Mg-substituted polar orthorhombic ZrO₂ with Mg on 3.12% of cation sites and 1.56% of the O sites vacant to compensate it ((001) film at +2% biaxial strain, one quasi-random Zr31MgO63 cell, lowest unconstrained path found for polarization reversal in 32 formula units) was studied in r2SCAN+rVV10, where its volume per cation site at the transition state equals 34.98 Å^3 and its theoretical Eg (at the transition state) equals 4.06 eV.

Within PBE0-D3(BJ), the gas-phase reaction ZnH(NEtMe) → ZnH(NHMe) + C2H4 (remark: not checked against measurements) is found to have a reaction enthalpy at 298 K of 96.2 kJ mol⁻¹ and a ΔrS(298 K, 1 bar) of 165 J/(mol K).

The reaction Hthd → thd* + H* (by O-H scission, opening one of the surface's Si-N bonds; Hthd = 2,2,6,6-tetramethyl-3,5-heptanedione (enol)) on amorphous Si₃N₄ with surface densities of 4.3 NH₂ and 4.3 NH per nm² (2.33 nm² cell) was studied in optB88-vdW//r2SCAN+rVV10 (remark: r2SCAN+rVV10 missed its lab check on barriers; its edge-sharing tetrahedra may be unusually reactive; one patch of a glass that a learned potential made; the slab has a lower form), where its reaction barrier from the adsorbed state equals 0.52 eV and its ETS relative to the separated reactants equals -0.51 eV.

Lanthanum-site copper (CuLa) in A-La₂O₃ (in its lowest form at each charge) was studied in DD-r2SCAN (remark: not checked against measurements), where its algebraically smallest eigenvalue of Pij, the elastic dipole tensor, in the 0 charge state (positive if the crystal expands) equals -8.9 eV, its intermediate eigenvalue of the elastic dipole tensor in charge state 0 (positive for lattice expansion) equals -2.4 eV and its highest principal component of the elastic dipole tensor, P_max (charge state 0, positive for expansion of the host) equals 2.1 eV.